DFT results

monoclinic NaSrBiO3 in Cc, No. 9; r²SCAN+rVV10; atomic volume 16.1 Å3/atom
EuWO4Cl in C2/m; PBEsol with Hubbard-I f levels; theoretical E_g in the Hubbard-I limit (zero or 4f-level-limited) 3.0 eV
Lu2Fe3Ga in P63/mmc; DFT (r2SCAN); atomic volume 16.3 Å3/atom
Zn3Ir4Te9 in R3; DFT (r2SCAN); formation enthalpy -0.22 eV/atom
monoclinic MnFe2O4 (Mn ferrite) in Cm, No. 8; r²SCAN+U; formation enthalpy -1.78 eV/atom; vs lab value: MnFe2O4 (spinel, Fd-3m): formation enthalpy = -292.8 kcal/mol (298 K, galvanic cell EMF)
CrFeCoSi in F-43m; DFT (r2SCAN); formation enthalpy -0.17 eV/atom
monoclinic AgCoCl4 in P2/m, No. 10; r²SCAN+U; maximum on-site magnetic moment 2.68 Bohr magnetons; saturation magnetic polarisation J_s 0.00 T; E(lowest non-FM order) − E(FM) -9 meV per magnetic atom
CsTiBO4 in F-43m; hybrid DFT (HSE06); theoretical energy gap 5.70 eV